Ca3PbSe6Sn2 (space group C2/m) by optB86b-vdW (remark: doubtful: it includes the strain energy of another functional's geometry) → enthalpy of formation -1.31 eV per atom
Al2AsGaN2 (space group P2_1) by PET-OMAD-S (machine-learned potential) → enthalpy of formation -0.75 eV per atom
ordered Hg0.5Zn0.5S (space group R3m) by AM05 → enthalpy of formation -0.41 eV per atom
ordered Hf1.5Ti0.5CN (space group Pmm2) by MACE-MPA-0 (machine-learned potential) → enthalpy of formation -1.44 eV per atom
Pt2InSn (space group P4/mmm) by LAK → enthalpy of formation -0.29 eV per atom
MoRhV6 (space group Cmmm) by optPBE-vdW → enthalpy of formation -0.20 eV per atom
Pd5SSc (space group P4/mmm) by SevenNet-l3i5 (machine-learned potential) → enthalpy of formation -0.59 eV per atom
NbPt3 (space group P4/mmm) by DFT (r2SCAN) → enthalpy of formation -0.48 eV per atom
B4TaV (space group Immm) by RPA@r²SCAN → enthalpy of formation -0.69 eV per atom
stannic selenide (space group Fd-3m) by r²SCAN+D3(BJ) → enthalpy of formation -0.44 eV per atom; vs observed: SnSe2 (P-3m1): formation enthalpy = -124.7 kJ/mol, or -0.4308 eV/atom (298 K)
CdPbSe2 (space group Pmc21) by hybrid DFT (HSE06) → enthalpy of formation -0.59 eV per atom
GeRu (space group R-3m) by AM05 → enthalpy of formation 0.15 eV per atom
indium orthotantalate (space group F-43m) by DFT-PBEsol → enthalpy of formation -2.15 eV per atom
Ge3La2Rh4Zn (space group P-4m2) by optB88-vdW (remark: doubtful: it includes the strain energy of another functional's geometry) → enthalpy of formation -0.83 eV per atom
FeB-type titanium monosilicide (space group Pnma) by RPA@r²SCAN → enthalpy of formation -0.69 eV per atom; vs observed: formation enthalpy = -39.2 kcal/mol, or -0.85 eV/atom (orthorhombic)
BaMg2O3 (space group Immm) by DFT (LDA) → enthalpy of formation -3.02 eV per atom